{"compound": "ZrRhNaO4", "space_group": "Imma, #74", "system": "substitutional N impurity at the O site (NO), Wyck. 8h, x/a = 0, y/b = 0.05, z/c = 0.25, allowed chemical potentials that minimize the defect's E_f", "method": "r²SCAN with HSE06 band edges", "defect formation energy at mid-gap [eV]": 2.65}
{"compound": "In2GeSe", "space_group": "I-42d", "system": "interstitial Se, in the growth that favours it most", "method": "r²SCAN+rVV10 with HSE06 band edges", "remark": "further charges may be stable", "defect formation energy at mid-gap [eV]": 2.04}